{"compound": "TaNbCo3Ag", "space_group": "No. 160", "method": "DFT (r2SCAN)", "computed band gap [eV]": 0.00}
{"compound": "ordered Mg0.125Zn0.875O", "space_group": "No. 156", "system": "biaxially strained by -3% in the (0001) plane", "method": "hybrid DFT (HSE06)", "computed minimum direct energy gap [eV]": 2.786}
{"compound": "Sc2RuGa", "space_group": "No. 123", "system": "P = 1.5 GPa", "method": "MS-B86bl", "mean density of states in a window of roughly ±0.2 eV centred on E_F [states/eV per atom]": 0.402, "⟨v_F⟩ [10⁵ m/s]": 5.253}
{"compound": "RhCu2Al2", "space_group": "Cm", "method": "r2SCAN+rVV10+SOC", "mean density of states in a window of roughly ±0.2 eV centred on E_F [states/eV per atom]": 0.305}
{"compound": "ZrTiHf2O8", "space_group": "C222", "system": "on the lattice of ZrTiGe2O8", "method": "GAM", "computed band gap [eV]": 3.24}
{"compound": "YAuTe2", "space_group": "No. 166", "method": "DFT-PBEsol", "conduction-band effective mass [mₑ]": 0.25}
{"compound": "ScZrIn", "space_group": "No. 107", "method": "MACE-MPA-0 (machine-learned potential)", "remark": "doubtful: it relaxed to a cell whose proportions differ from the given one's by over 8%", "frequency of the lowest Γ-point optical mode (negative values denote imaginary frequencies) [cm^-1]": 103.3}
{"compound": "ordered Ti2Mo0.5W0.5C2", "space_group": "No. 6", "method": "DFT-PBEsol", "computed band gap [eV]": 0.00}